A neutral interstitial N atom in Ga<sub>3</sub>Ni<sub>4</sub>Ge (R3) (32-atom cell, chemical potentials of the pure elements) was studied in DFT-PBEsol, where its E<sub>f</sub> equals 2.88 eV.
A neutral vacancy on the Ge sublattice in Ba<sub>4</sub>SiGe (R-3m) (24-atom cell, chemical potentials of the pure elements) was studied in DFT-PBEsol, where its E<sub>f</sub> equals 1.63 eV.
A neutral vacancy on the Se sublattice in Ag<sub>2</sub>KSbSe<sub>4</sub> (I-42m) (32-atom cell, chemical potentials of the pure elements) was studied in DFT-r2SCAN, where its E<sub>f</sub> equals 0.50 eV.
A neutral Se-on-Te antisite in LaSrTeSe (R3m) (28-atom cell, chemical potentials of the pure elements) was studied in DFT-PBEsol, where its E<sub>f</sub> equals -0.66 eV.
A neutral Ni vacancy (4-fold site) in ScNi3B2 (Imma) (36-atom cell, from the pure elements) was studied in DFT-HSE06 (remark: doubtful: it includes the strain energy of another functional's geometry), where its E<sub>f</sub> equals 2.49 eV.
Within DFT-HSE06, a neutral Y vacancy in Y3CuAl3Ge2 (P31m) (27-atom cell, from the pure elements) (remark: doubtful: it includes the strain energy of another functional's geometry) is found to have an E<sub>f</sub> of 3.29 eV.
A neutral Zn-on-S antisite in ZnCd<sub>3</sub>STe<sub>3</sub> (Amm2) (32-atom cell, chemical potentials of the pure elements) was studied in SOGGA (remark: doubtful: it includes the strain energy of another functional's geometry), where its E<sub>f</sub> equals 3.00 eV.
Within PET-OMAD-S (machine-learned potential), a neutral vacancy on the Sc sublattice (site 3 of 3) in ZrSc<sub>5</sub>Sb<sub>6</sub> (C2/m) (48-atom cell, chemical potentials of the pure elements) is found to have an E<sub>f</sub> of 3.01 eV.